Relaxed structures from a DFT study of these cases:
- the reaction ZrI3* + F* + HI(g) → ZrI4* + HF(g) at a top Zr atom (originally bonded to 6 F) on amorphous ZrF4
- the reaction ZrI4* → Zr vacancy + ZrI4(g) at a top Zr atom (originally bonded to 6 F) on amorphous ZrF4
- the reaction Zr* + 4 F* → Zr vacancy + ZrF4(g) at a top Zr atom (originally bonded to 6 F) on amorphous ZrF4
- the reaction Zr* + 4 F* + 4 HI(g) → Zr vacancy + ZrI4(g) + 4 HF(g) at a top Zr atom (originally bonded to 6 F) on amorphous ZrF4
- the reaction ZrI3* + F* + SiI4(g) → ZrI4* + SiFI3(g) at a top Zr atom (originally bonded to 6 F) on amorphous ZrF4
- the reaction Zr* + 4 F* + 4 SiI4(g) → Zr vacancy + ZrI4(g) + 4 SiFI3(g) at a top Zr atom (originally bonded to 6 F) on amorphous ZrF4
- a top Zr atom (originally bonded to 6 F) carrying 3 I (the surface has 3 F fewer) on amorphous ZrF4
- a top Zr atom (originally bonded to 6 F) carrying 4 I (the surface has 4 F fewer) on amorphous ZrF4

They can include metastable forms and reference structures, such as a clean host or a free molecule. Learned potentials proposed many of the starting structures, and made any amorphous part.

A slab (F80I4Zr21), relaxed in r2SCAN+rVV10 with the first 29 atoms held:
105
Lattice="11.8 0 0 0 11.8 0 0 0 32.5" pbc="T T F"
F 5.17 3.667 6
F 0.532 4.225 6.299
F 5.885 0.834 6.603
F 3.021 1.759 6.646
F 0.841 9.251 6.901
F 9.832 0.775 7.142
Zr 4.769 2.257 7.186
F 8.232 7.753 7.41
F 10.081 3.403 7.685
F 5.358 6.38 7.696
F 0.776 6.566 7.722
Zr 11.765 4.638 8.037
F 10.121 5.927 7.964
F 6.467 2.883 8.49
F 3.026 7.664 8.563
Zr 1.106 8.451 8.568
F 0.235 2.608 8.72
F 3.941 3.478 8.74
F 10.767 8.273 8.673
F 2.725 10.107 8.707
Zr 10.246 1.605 8.767
F 4.37 0.72 8.857
F 1.751 4.505 8.991
F 11.655 0.06 9.06
Zr 8.93 7.241 9.077
F 4.989 9.115 9.229
Zr 4.928 7.051 9.395
F 8.822 0.213 9.552
F 8.221 5.291 9.582
F 8.479 9.272 9.619
F 6.942 7.433 9.727
F 8.911 2.829 9.802
Zr 4.114 10.91 9.953
F 6.311 10.97 9.988
F 11.181 4.958 10.146
F 5.796 5.196 10.07
F 3.435 5.871 10.094
F 0.667 9.663 10.121
F 0.837 7.106 10.246
Zr 7.024 3.53 10.334
F 2.109 2.313 10.404
F 2.233 11.66 10.507
Zr 3.115 3.881 10.664
F 10.237 10.477 10.835
F 10.846 1.359 10.87
F 5.015 3.04 10.92
F 10.006 7.12 10.946
F 7.037 1.686 11.035
Zr 8.108 10.765 10.987
Zr 0.238 11.483 11.093
F 3.668 9.55 11.417
F 5.075 7.506 11.48
F 4.551 0.273 11.595
F 1.437 4.871 11.641
Zr 11.68 6.178 11.815
F 7.637 4.07 12.198
F 8.317 9.094 12.169
F 8.875 0.283 12.329
F 4.251 5.005 12.278
F 2.6 7.256 12.274
F 0.98 1.09 12.434
F 1.324 10.304 12.439
F 0.116 8.134 12.548
F 6.614 10.94 12.453
F 10.102 5.079 12.6
F 2.944 3.093 12.705
F 10.97 11.035 12.985
F 7.843 6.472 13.06
Zr 4.033 8.253 13.12
Zr 5.347 0.362 13.638
F 5.242 2.442 13.64
F 6.153 8.401 13.626
F 3.255 0.639 13.699
F 4.502 10.214 13.708
F 0.197 6.04 13.847
F 9.07 2.607 13.863
F 0.73 3.406 14.12
Zr 8.544 4.615 14.125
F 10.164 8.573 14.082
Zr 0.276 9.589 14.129
F 7.259 0.87 14.206
Zr 4.215 4.306 14.168
F 4.385 6.622 14.229
Zr 8.132 8.213 14.186
F 2.341 8.886 14.172
Zr 1.569 1.568 14.345
F 6.207 4.716 14.274
F 2.351 5.16 14.327
F 11.202 1.31 14.362
F 8.377 10.376 14.399
Zr 9.359 0.438 14.452
F 1.286 11.312 14.781
F 3.177 2.709 15.073
F 10.499 4.478 15.146
F 8.96 6.47 15.077
F 10.722 10.714 15.308
F 5.111 0.183 15.496
Zr 0.63 4.929 15.663
F 8.021 4.036 15.829
F 7.463 8.42 15.928
F 9.03 0.904 16.225
I 0.529 7.95 16.467
I 0.895 2.029 17.046
I 3.573 5.081 17.022
I 11.385 5.109 18.264

A slab (F80I4Zr21), relaxed in r2SCAN+rVV10 with the first 29 atoms held:
105
Lattice="11.8 0 0 0 11.8 0 0 0 32.5" pbc="T T F"
F 5.17 3.667 6
F 0.532 4.225 6.299
F 5.885 0.834 6.603
F 3.021 1.759 6.646
F 0.841 9.251 6.901
F 9.832 0.775 7.142
Zr 4.769 2.257 7.186
F 8.232 7.753 7.41
F 10.081 3.403 7.685
F 5.358 6.38 7.696
F 0.776 6.566 7.722
Zr 11.765 4.638 8.037
F 10.121 5.927 7.964
F 6.467 2.883 8.49
F 3.026 7.664 8.563
Zr 1.106 8.451 8.568
F 0.235 2.608 8.72
F 3.941 3.478 8.74
F 10.767 8.273 8.673
F 2.725 10.107 8.707
Zr 10.246 1.605 8.767
F 4.37 0.72 8.857
F 1.751 4.505 8.991
F 11.655 0.06 9.06
Zr 8.93 7.241 9.077
F 4.989 9.115 9.229
Zr 4.928 7.051 9.395
F 8.822 0.213 9.552
F 8.221 5.291 9.582
F 8.909 2.835 9.746
F 6.933 7.466 9.721
F 8.583 9.281 9.78
Zr 4.124 10.89 9.985
F 11.204 4.88 10.135
F 5.787 5.229 10.118
F 0.641 9.708 10.095
F 6.316 10.929 10.068
F 3.424 5.916 10.197
F 0.786 7.085 10.215
Zr 7.032 3.525 10.299
F 2.23 11.717 10.509
Zr 3.12 3.918 10.597
F 2.1 2.347 10.83
F 5.018 3.067 10.804
F 10.879 1.432 10.859
F 7.065 1.68 10.943
F 9.991 6.975 10.888
Zr 8.1 10.817 11.102
Zr 0.305 11.589 11.102
F 10.294 10.627 11.192
F 3.449 9.452 11.277
F 4.993 7.467 11.488
F 1.43 4.785 11.642
F 4.434 0.13 11.669
Zr 11.692 6.13 11.818
F 7.973 4.01 12.041
F 2.352 7.266 12.207
F 8.247 9.171 12.297
F 8.876 0.356 12.433
F 3.783 4.362 12.512
F 0.847 10.286 12.533
F 6.596 11.104 12.538
F 11.56 8.045 12.565
F 0.775 1.014 12.706
F 10.292 4.997 12.735
F 5.362 2.187 13.036
F 8.316 6.561 13.036
Zr 3.864 8.175 13.082
F 6.129 4.983 13.365
F 4.367 10.112 13.509
F 6.038 8.26 13.669
Zr 5.176 0.253 13.891
F 3.118 0.549 13.968
F 8.97 2.569 14.034
Zr 8.265 4.655 14.012
F 10.502 10.732 13.961
F 4.085 6.65 14.211
F 2.224 8.901 14.199
F 2.705 2.987 14.296
Zr 0.159 9.278 14.349
F 7.114 0.915 14.445
Zr 4.752 3.744 14.356
Zr 7.935 8.246 14.372
F 9.982 8.31 14.53
F 8.145 10.351 14.493
Zr 9.108 0.48 14.563
I 0.83 6.158 14.73
F 11.03 1.204 14.798
Zr 1.359 1.427 14.809
F 1.017 11.159 14.902
F 6.87 3.622 15.089
F 7.75 6.221 15.245
F 4.831 1.927 15.308
F 9.772 4.596 15.337
F 0.432 3.152 15.512
F 5.369 11.156 15.532
F 4.398 4.627 15.964
F 7.394 8.544 16.135
F 0.085 9.16 16.213
F 9.037 0.163 16.401
F 2.029 1.185 16.529
Zr 11.311 4.509 16.967
I 10.14 6.753 17.947
I 9.951 2.598 18.291
I 1.84 4.577 18.33

A slab (F80I4Zr21), relaxed in r2SCAN+rVV10 with the first 29 atoms held:
105
Lattice="11.8 0 0 0 11.8 0 0 0 32.5" pbc="T T F"
F 5.17 3.667 6
F 0.532 4.225 6.299
F 5.885 0.834 6.603
F 3.021 1.759 6.646
F 0.841 9.251 6.901
F 9.832 0.775 7.142
Zr 4.769 2.257 7.186
F 8.232 7.753 7.41
F 10.081 3.403 7.685
F 5.358 6.38 7.696
F 0.776 6.566 7.722
Zr 11.765 4.638 8.037
F 10.121 5.927 7.964
F 6.467 2.883 8.49
F 3.026 7.664 8.563
Zr 1.106 8.451 8.568
F 0.235 2.608 8.72
F 3.941 3.478 8.74
F 10.767 8.273 8.673
F 2.725 10.107 8.707
Zr 10.246 1.605 8.767
F 4.37 0.72 8.857
F 1.751 4.505 8.991
F 11.655 0.06 9.06
Zr 8.93 7.241 9.077
F 4.989 9.115 9.229
Zr 4.928 7.051 9.395
F 8.822 0.213 9.552
F 8.221 5.291 9.582
F 8.508 9.28 9.627
F 6.941 7.447 9.74
F 8.919 2.83 9.809
Zr 4.115 10.904 9.956
F 6.31 10.964 10.006
F 11.172 4.939 10.122
F 5.811 5.199 10.074
F 3.437 5.854 10.068
F 0.666 9.687 10.105
F 0.827 7.087 10.207
Zr 7.027 3.523 10.331
F 2.069 2.305 10.431
F 2.238 11.664 10.548
Zr 3.108 3.867 10.651
F 10.885 1.382 10.895
F 5.026 3.036 10.907
F 9.985 7.085 10.924
F 10.259 10.508 10.885
F 7.037 1.671 11.007
Zr 8.117 10.761 10.998
Zr 0.266 11.519 11.144
F 3.617 9.524 11.39
F 5.013 7.484 11.475
F 4.531 0.233 11.629
F 1.415 4.838 11.628
Zr 11.675 6.174 11.761
F 7.677 4.002 12.221
F 4.258 5.019 12.237
F 2.498 7.239 12.199
F 8.297 9.07 12.164
F 8.864 0.276 12.34
F 11.774 8.16 12.443
F 1.251 10.223 12.45
F 6.595 10.896 12.471
F 10.168 5.015 12.556
F 0.95 1.005 12.661
F 3.009 3.093 12.655
F 7.961 6.442 12.994
Zr 3.932 8.208 13.093
F 10.929 11.033 13.076
F 5.248 2.372 13.641
F 6.083 8.31 13.577
Zr 5.345 0.299 13.669
F 4.417 10.132 13.704
F 3.257 0.568 13.818
F 0.229 6.176 13.798
F 9.232 2.525 13.875
Zr 4.19 4.237 14.091
Zr 8.584 4.585 14.104
F 10.091 8.389 14.12
Zr 0.168 9.464 14.119
F 7.267 0.862 14.188
F 6.151 4.708 14.238
F 2.286 5.061 14.18
F 4.278 6.591 14.204
Zr 8.033 8.183 14.184
F 2.195 8.686 14.2
F 8.375 10.336 14.357
Zr 9.364 0.395 14.476
Zr 1.59 1.325 14.722
F 11.264 1.16 14.768
F 0.762 3.22 14.807
F 1.281 11.037 14.789
F 10.477 4.703 15.049
F 3.194 2.673 15.074
F 8.618 6.408 15.2
F 10.668 10.537 15.343
F 5.203 0.01 15.518
Zr 0.692 5.138 15.61
F 7.999 3.839 15.721
F 7.334 8.51 15.899
F 8.935 0.725 16.256
I 0.318 7.879 16.622
I 3.433 5.11 16.941
I 1.782 0.9 17.41
I 11.587 4.335 18.06

A slab (F80I4Zr21), relaxed in r2SCAN+rVV10 with the first 29 atoms held:
105
Lattice="11.8 0 0 0 11.8 0 0 0 32.5" pbc="T T F"
F 5.17 3.667 6
F 0.532 4.225 6.299
F 5.885 0.834 6.603
F 3.021 1.759 6.646
F 0.841 9.251 6.901
F 9.832 0.775 7.142
Zr 4.769 2.257 7.186
F 8.232 7.753 7.41
F 10.081 3.403 7.685
F 5.358 6.38 7.696
F 0.776 6.566 7.722
Zr 11.765 4.638 8.037
F 10.121 5.927 7.964
F 6.467 2.883 8.49
F 3.026 7.664 8.563
Zr 1.106 8.451 8.568
F 0.235 2.608 8.72
F 3.941 3.478 8.74
F 10.767 8.273 8.673
F 2.725 10.107 8.707
Zr 10.246 1.605 8.767
F 4.37 0.72 8.857
F 1.751 4.505 8.991
F 11.655 0.06 9.06
Zr 8.93 7.241 9.077
F 4.989 9.115 9.229
Zr 4.928 7.051 9.395
F 8.822 0.213 9.552
F 8.221 5.291 9.582
F 8.482 9.275 9.622
F 6.939 7.431 9.706
F 8.902 2.832 9.805
Zr 4.101 10.895 9.974
F 6.303 10.975 9.983
F 11.176 4.936 10.105
F 5.786 5.212 10.084
F 0.652 9.687 10.086
F 3.459 5.914 10.233
Zr 7.02 3.534 10.314
F 0.896 7.115 10.258
F 2.231 11.679 10.498
Zr 3.072 3.907 10.575
F 2.094 2.314 10.698
F 10.839 1.387 10.861
F 4.988 3.105 10.919
F 10.234 10.501 10.868
F 7.008 1.7 11.022
F 9.966 7.072 10.958
Zr 8.101 10.77 10.991
Zr 0.238 11.51 11.12
F 3.649 9.524 11.432
F 1.434 4.821 11.542
F 5.112 7.558 11.473
F 4.534 0.309 11.582
Zr 11.705 6.172 11.831
F 7.473 4.075 12.212
F 8.351 9.087 12.152
F 8.858 0.276 12.347
F 2.733 7.114 12.424
F 1.279 10.272 12.397
F 6.592 10.952 12.436
F 0.909 0.99 12.547
F 0.073 8.158 12.495
F 3.583 4.2 12.607
F 10.059 4.981 12.602
F 10.943 11.053 13.044
F 7.692 6.437 13.093
Zr 4.092 8.233 13.21
Zr 5.303 0.393 13.624
F 6.217 8.5 13.609
F 4.419 10.291 13.632
F 3.25 0.9 13.672
F 5.268 2.524 13.693
F 0.299 5.987 13.678
F 4.851 6.237 13.71
F 9.072 2.583 13.76
F 0.965 3.289 13.849
Zr 8.58 4.588 14.014
Zr 8.196 8.174 14.13
F 10.198 8.602 14.111
F 2.218 8.821 14.089
Zr 0.28 9.588 14.126
F 7.22 0.864 14.182
F 8.347 10.337 14.402
Zr 9.356 0.397 14.474
Zr 4.46 4.357 14.463
F 11.162 1.354 14.638
Zr 1.498 1.598 14.554
F 6.54 4.509 14.656
F 1.299 11.226 14.74
F 9.241 6.408 14.81
F 2.735 5.522 14.854
F 3.182 2.936 15.112
F 10.679 10.72 15.347
F 5.052 0.2 15.478
F 8.921 4.098 15.796
F 7.665 8.217 15.926
F 8.88 0.856 16.215
I 4.391 8.261 16.227
F 1.456 1.419 16.434
F 4.386 4.845 16.443
I 0.472 8.164 16.714
Zr 2.565 6.067 16.891
I 0.511 4.361 17.311
I 3.386 6.287 19.459

A slab (F80I4Zr21), relaxed in r2SCAN+rVV10 with the first 29 atoms held:
105
Lattice="11.8 0 0 0 11.8 0 0 0 32.5" pbc="T T F"
F 5.17 3.667 6
F 0.532 4.225 6.299
F 5.885 0.834 6.603
F 3.021 1.759 6.646
F 0.841 9.251 6.901
F 9.832 0.775 7.142
Zr 4.769 2.257 7.186
F 8.232 7.753 7.41
F 10.081 3.403 7.685
F 5.358 6.38 7.696
F 0.776 6.566 7.722
Zr 11.765 4.638 8.037
F 10.121 5.927 7.964
F 6.467 2.883 8.49
F 3.026 7.664 8.563
Zr 1.106 8.451 8.568
F 0.235 2.608 8.72
F 3.941 3.478 8.74
F 10.767 8.273 8.673
F 2.725 10.107 8.707
Zr 10.246 1.605 8.767
F 4.37 0.72 8.857
F 1.751 4.505 8.991
F 11.655 0.06 9.06
Zr 8.93 7.241 9.077
F 4.989 9.115 9.229
Zr 4.928 7.051 9.395
F 8.822 0.213 9.552
F 8.221 5.291 9.582
F 6.939 7.469 9.705
F 8.562 9.282 9.717
F 8.894 2.829 9.78
Zr 4.14 10.878 9.967
F 6.331 10.957 10.021
F 11.169 4.935 10.078
F 5.802 5.24 10.059
F 0.664 9.719 10.081
Zr 7.029 3.559 10.313
F 3.477 5.893 10.251
F 0.876 7.152 10.292
Zr 3.045 3.877 10.574
F 2.28 11.63 10.607
F 2.07 2.257 10.689
F 10.838 1.421 10.839
F 5.004 3.129 10.892
F 9.957 7.09 10.93
F 7.061 1.76 11.116
F 10.282 10.595 11.084
Zr 8.142 10.779 11.053
Zr 0.292 11.597 11.077
F 3.62 9.551 11.449
F 1.418 4.787 11.487
F 5.078 7.591 11.464
F 4.553 0.296 11.576
Zr 11.676 6.13 11.851
F 7.474 4.297 12.141
F 8.329 9.123 12.271
F 8.897 0.194 12.472
F 10.006 4.99 12.487
F 2.648 7.066 12.49
F 0.6 10.289 12.528
F 6.607 10.977 12.465
F 3.511 4.089 12.588
F 0.726 0.955 12.658
F 11.778 7.987 12.73
F 9.354 2.551 13.128
Zr 4.031 8.192 13.205
F 5.23 2.466 13.527
F 4.907 6.068 13.545
Zr 5.264 0.364 13.628
F 0.324 5.701 13.635
F 3.197 0.778 13.68
F 8.143 6.447 13.702
F 6.132 8.333 13.748
F 4.547 10.223 13.709
F 1.033 3.213 13.891
F 2.278 9.162 13.858
Zr 8.695 4.304 13.977
F 7.176 1.03 14.139
F 10.529 10.928 14.093
Zr 8.083 8.415 14.349
Zr 4.54 4.267 14.398
F 10.107 8.384 14.432
Zr 0.253 9.411 14.443
Zr 9.235 0.771 14.542
F 6.659 4.311 14.56
F 8.083 10.401 14.605
Zr 1.5 1.549 14.673
F 2.818 5.345 14.828
F 1.199 11.238 14.816
F 11.123 1.48 14.875
F 3.291 2.832 15.112
F 3.825 7.71 15.172
F 9.771 5.159 15.257
F 8.681 2.754 15.35
F 1.061 7.643 15.354
F 5.069 0.276 15.498
F 7.667 7.954 16.117
F 8.941 0.351 16.334
Zr 2.426 6.602 16.478
F 1.462 1.587 16.554
I 11.309 9.788 17.112
I 4.907 5.057 17.161
I 0.667 4.937 17.631
I 3.07 8.343 18.443

A slab (F80I4Zr21), relaxed in r2SCAN+rVV10 with the first 29 atoms held:
105
Lattice="11.8 0 0 0 11.8 0 0 0 32.5" pbc="T T F"
F 5.17 3.667 6
F 0.532 4.225 6.299
F 5.885 0.834 6.603
F 3.021 1.759 6.646
F 0.841 9.251 6.901
F 9.832 0.775 7.142
Zr 4.769 2.257 7.186
F 8.232 7.753 7.41
F 10.081 3.403 7.685
F 5.358 6.38 7.696
F 0.776 6.566 7.722
Zr 11.765 4.638 8.037
F 10.121 5.927 7.964
F 6.467 2.883 8.49
F 3.026 7.664 8.563
Zr 1.106 8.451 8.568
F 0.235 2.608 8.72
F 3.941 3.478 8.74
F 10.767 8.273 8.673
F 2.725 10.107 8.707
Zr 10.246 1.605 8.767
F 4.37 0.72 8.857
F 1.751 4.505 8.991
F 11.655 0.06 9.06
Zr 8.93 7.241 9.077
F 4.989 9.115 9.229
Zr 4.928 7.051 9.395
F 8.822 0.213 9.552
F 8.221 5.291 9.582
F 6.941 7.462 9.706
F 8.897 2.827 9.763
F 8.561 9.291 9.77
Zr 4.116 10.871 9.977
F 6.31 10.975 10.031
F 11.187 4.919 10.099
F 5.773 5.224 10.089
F 0.635 9.723 10.068
F 3.447 5.923 10.215
Zr 7.031 3.545 10.317
F 0.869 7.154 10.296
F 2.241 11.696 10.515
Zr 3.107 3.908 10.6
F 10.841 1.436 10.83
F 2.113 2.312 10.849
F 5.032 3.055 10.862
F 9.963 7.049 10.923
Zr 0.285 11.604 11.048
F 7.1 1.737 11.105
Zr 8.1 10.819 11.073
F 10.302 10.613 11.16
F 3.536 9.494 11.369
F 1.437 4.773 11.535
F 5.095 7.577 11.489
F 4.445 0.254 11.617
Zr 11.707 6.127 11.847
F 7.649 4.325 12.064
F 8.353 9.174 12.309
F 2.645 7.04 12.422
F 8.858 0.224 12.482
F 3.725 4.321 12.513
F 0.887 10.317 12.467
F 6.547 10.996 12.475
F 10.104 5.014 12.6
F 11.646 8.108 12.63
F 0.632 0.927 12.686
F 9.361 2.53 13.186
Zr 4.021 8.112 13.234
F 5.019 2.367 13.484
F 0.459 5.932 13.649
F 4.395 10.159 13.599
Zr 5.138 0.332 13.683
F 4.838 6.197 13.735
F 8.197 6.502 13.814
F 6.149 8.401 13.78
F 3.066 0.694 13.899
F 2.159 8.913 13.933
F 0.39 3.185 13.955
Zr 8.703 4.278 14.006
F 10.519 10.879 14.015
F 7.058 1.067 14.139
Zr 0.207 9.445 14.234
F 6.655 4.297 14.328
Zr 8.07 8.473 14.36
F 10.114 8.486 14.548
F 8.086 10.506 14.539
Zr 9.078 0.744 14.59
Zr 1.28 1.633 14.641
F 2.781 3.112 14.583
Zr 4.51 4.228 14.552
F 10.979 1.311 15.029
F 1.019 11.172 14.953
F 9.741 5.082 15.349
F 3.946 7.949 15.29
F 8.579 2.703 15.379
F 5.131 11.762 15.52
F 3.223 5.448 15.599
F 4.931 3.107 16.01
F 7.866 8.367 16.213
F 8.92 0.237 16.384
F 1.447 1.693 16.512
I 0.644 7.977 16.631
I 6.092 5.872 17.199
Zr 3.56 6.965 17.153
I 4.114 9.251 18.483
I 2.357 5.39 18.999
